Within DFT (PBEsol), the PtCu4Ga(10-10) surface (P-3m1) (10.8 Å film) is found to have an E_vac − E_F of 4.73 eV.